First-principles data

According to r2SCAN, ZnIn2SnO6 [R3] (-1.2% uniaxial strain along [0001]) has a cell length a of 5.414 Å, a lattice constant c of 14.15 Å, a D_calc of 7.068 g/cm³, a mean nearest-neighbour distance of 2.051 Å, a shortest Zn–neighbor distance in the first coordination shell of 2.031 Å and a longest Zn–X distance (X = first-shell neighbor) of 2.031 Å.
According to rVV10, Se [P2_1, #4] has a cell length a of 4.223 Å, a unit-cell parameter b of 6.401 Å, a lattice constant c of 4.235 Å, a D_calc of 4.583 g/cm³, a mean nearest-neighbour distance of 2.423 Å and a lattice parameter β (conventional cell) of 90.26 °. In experiments on Se (gray (metallic), hexagonal, P3121), the density is 4.81 g/cm³ (293 K).
According to r2SCAN, NaO [P6_3/mmc, #194] has a cell length a of 3.680 Å, a lattice constant c of 8.321 Å, a D_calc of 2.654 g/cm³, a mean nearest-neighbour distance of 1.963 Å, a shortest O–neighbor distance in the first coordination shell of 1.548 Å and a longest O–X distance (X = first-shell neighbor) of 1.548 Å. Experimentally, NaO (P-62m) has a density of 2.61 g/cm³.
According to HSE06, RbKZnSn [P21/m] has a cell length a of 6.797 Å, a unit-cell parameter b of 6.499 Å, a lattice constant c of 7.240 Å, a D_calc of 3.347 g/cm³, a mean nearest-neighbour distance of 3.191 Å and a lattice parameter β (conventional cell) of 106.7 °.